Calculations on an inhibitor layer of N,N-dimethylaniline (bound by PhNMe2 → C8H10N* + ½ H2) on clean TiN (100) facet (1.78 nm² cell, 0.6 molecules per nm²) with r2SCAN+rVV10 (remark: its electronic state is in doubt) yield a work function of 2.89 eV.

Calculations on F-covered Mo(100) at a coverage of 2.5 F atoms/nm², starting from the clean surface (0.79 nm² cell) with rev-vdW-DF2//r2SCAN+rVV10 (remark: a rebuilt layer, which a real surface needn't reach; r2SCAN+rVV10 missed its lab check on level shifts; r2SCAN+rVV10's magnetism here may be an artefact) yield a work function of 4.63 eV and a change in work function from the unmodified surface of 0.27 eV.

Calculations on single Fe atom on freestanding pristine monolayer 1H-TaS2 (where it lands, in a periodic sheet of 48 atoms) with rev-vdW-DF2 yield a work function (on the atom's side) of 5.72 eV.

With rev-vdW-DF2, we obtain for single Zr atom on free-standing ML 1H-TaS2 with one empty S column (where it lands, in a periodic sheet of 46 atoms) a work function (on the atom's side) of 5.20 eV.

With r2SCAN on rescaled PBEsol geometries, we obtain for a self-supporting film (orientation (0001), thickness 0.4 nm) of cobalt [P63/mmc, #194] (2 atomic layers) (remark: this method missed its lab check on elements' work functions) a work function of 4.96 eV.

Calculations on CH2CHCH2 adlayer on Si-terminated RhSi(011), MnP structure type, axes chosen so that b < a < c (1.58 nm² cell) with rev-vdW-DF2 yield a work function (0.6 per nm²) of 4.41 eV, a mean Bader charge per adsorbate (0.6 per nm²) of -0.64 e, a work function (1.9 per nm²) of 4.19 eV, a mean Bader charge per adsorbate (1.9 per nm²) of -0.96 e, a work function (2.5 per nm²) of 4.08 eV and a mean Bader charge per adsorbate (2.5 per nm²) of -1.05 e.

With RPBE on rescaled r2SCAN geometries, we obtain for a free-standing 1.02 nm thick (100) film of Al3Sc [Pm-3m] (5 atomic layers, both faces Al-terminated, with 6 H atoms/nm² adsorbed in an ordered layer on the top face) (remark: this method missed its lab check on elements' work functions) a work function (mean of the top and bottom faces) of 4.13 eV.

With RPBE on rescaled r2SCAN geometries, we obtain for a free-standing [001] NW (diameter 1.02 nm) of molybdenum disilicide [I4/mmm, #139] (48 atoms per repeat, as Mo16Si32) (remark: this method missed its lab check on elements' work functions) a work function of 4.21 eV.

With PBEsol on rescaled r2SCAN geometries, we obtain for a free-standing 1 nm diameter [0001] nanowire of Os [P63/mmc] (24 atoms per repeat) (remark: this method missed its lab check on elements' work functions) a work function of 4.98 eV.

Calculations on a layer of N(CH3)2 adsorbed on the silicon/titanium-terminated (131) face of TiSi2 in the C54 structure (indexed with a < b < c) (1.11 nm² cell) with rev-vdW-DF2 yield a work function (0.9 per nm²) of 4.17 eV, a mean Bader charge per adsorbate (0.9 per nm²) of -0.43 e, a work function (1.8 per nm²) of 4.04 eV, a mean Bader charge per adsorbate (1.8 per nm²) of -0.44 e, a work function (2.7 per nm²) of 3.96 eV and a mean Bader charge per adsorbate (2.7 per nm²) of -0.45 e.

With rev-vdW-DF2, we obtain for an adlayer of CH3O on Si-terminated Mo3Si(110) (1.35 nm² cell) (remark: the surface itself rearranges; at best metastable in rev-vdW-DF2) a work function (12.6 per nm²) of 2.56 eV and a mean Bader charge per adsorbate (12.6 per nm²) of -0.80 e.

With rev-vdW-DF2, we obtain for adsorbed PF3 on the Ni/Si-terminated (111) surface of NiSi (1.16 nm² cell) a work function (0.9 per nm²) of 4.95 eV, a mean Bader charge per adsorbate (0.9 per nm²) of -0.03 e, a work function (1.7 per nm²) of 4.98 eV, a mean Bader charge per adsorbate (1.7 per nm²) of -0.02 e, a work function (2.6 per nm²) of 5.04 eV and a mean Bader charge per adsorbate (2.6 per nm²) of -0.02 e.

Calculations on CH3O on Ru(10-15) (1.35 nm² cell) with rev-vdW-DF2 yield a work function (10.3 per nm²) of 3.27 eV, a mean Bader charge per adsorbate (10.3 per nm²) of -0.50 e, a work function (11.1 per nm²) of 3.41 eV and a mean Bader charge per adsorbate (11.1 per nm²) of -0.48 e.

Calculations on BH on Ir(211) (1.09 nm² cell) with rev-vdW-DF2 yield a work function (20.1 per nm²) of 4.94 eV, a mean Bader charge per adsorbate (20.1 per nm²) of 0.24 e, a work function (21.0 per nm²) of 4.86 eV, a mean Bader charge per adsorbate (21.0 per nm²) of 0.23 e, a work function (21.9 per nm²) of 4.47 eV and a mean Bader charge per adsorbate (21.9 per nm²) of 0.23 e.

Calculations on initially bare cubic TaN(100), after adsorbing 20.8 F per nm² (0.77 nm² cell) with RPBE//r2SCAN+rVV10 (remark: a rebuilt layer, which a real surface needn't reach; r2SCAN+rVV10's magnetism here may be an artefact; the slab may be too thin; the starting surface has a lower form) yield a work function of 5.57 eV and a change in work function from the unmodified surface of 2.63 eV.

With RPBE on rescaled r2SCAN geometries, we obtain for a self-supporting film (orientation (111), thickness 0.66 nm) of rhodium [Fm-3m, #225] (3 atomic layers, with 8 O atoms/nm² adsorbed in an ordered layer on the top face) (remark: this method missed its lab check on elements' work functions) a work function (mean of the top and bottom faces) of 5.44 eV.

With rev-vdW-DF2, we obtain for P adlayer on the Cu(111) surface (0.9 nm² cell) a work function (1.1 per nm²) of 5.20 eV, a mean Bader charge per adsorbate (1.1 per nm²) of -0.24 e, a work function (4.4 per nm²) of 5.11 eV, a mean Bader charge per adsorbate (4.4 per nm²) of -0.16 e, a work function (6.7 per nm²) of 4.98 eV and a mean Bader charge per adsorbate (6.7 per nm²) of -0.11 e.

Calculations on one Co atom on free-standing pristine graphene, at 4% biaxial tension (where it lands, in a periodic sheet of 72 atoms) with r2SCAN+rVV10 yield a work function (on the atom's side) of 3.89 eV.

Calculations on adsorbed layer of P atoms on Al/Co-terminated CoAl(110) (0.91 nm² cell) with rev-vdW-DF2 (remark: lies above a mixture of thinner and denser layers in rev-vdW-DF2) yield a work function (14.3 per nm²) of 5.07 eV and a mean Bader charge per adsorbate (14.3 per nm²) of -0.32 e.

Calculations on Pt adatoms on Pt(111) (1.29 nm² cell) with rev-vdW-DF2 (remark: lies above a mixture of thinner and denser layers in rev-vdW-DF2) yield a work function (2.3 per nm²) of 5.47 eV, a mean Bader charge per adsorbate (2.3 per nm²) of -0.04 e, a work function (4.7 per nm²) of 5.49 eV, a mean Bader charge per adsorbate (4.7 per nm²) of -0.03 e, a work function (7.0 per nm²) of 5.60 eV and a mean Bader charge per adsorbate (7.0 per nm²) of -0.04 e.

With r2SCAN+rVV10, we obtain for a lone V atom on free-standing graphene with a 4-vacancy cluster comprising one C site and its three adjacent sites (where it lands, in a periodic sheet of 68 atoms) a work function (on the atom's side) of 4.52 eV.

With r2SCAN, we obtain for a self-supporting film (orientation (111), thickness 3.03 nm) of intermetallic IrAl [Pm-3m, #221] (35 atomic layers, both faces Al-terminated) (remark: this method missed its lab check on elements' work functions) a work function of 4.83 eV.

Calculations on a self-supporting film (orientation (001), thickness 1.71 nm) of tantalum phosphide [I41md, #109] (12 atomic layers, unlike faces with the top one Ta-terminated) with PBEsol on rescaled r2SCAN geometries (remark: this method missed its lab check on elements' work functions) yield a work function (mean of the top and bottom faces) of 4.93 eV.

Calculations on pseudomorphic W/Nb(110) (2 monolayers) with r2SCAN+rVV10 yield a work function of 4.77 eV, a shortest distance from the first layer to substrate Nb of 2.79 Å, a Bader charge per atom of the first layer of -0.19 e, a magnitude of the top layer's Hirshfeld spin moment per atom of 0.00 μB and a top layer's d-band centre relative to the Fermi level of 0.22 eV.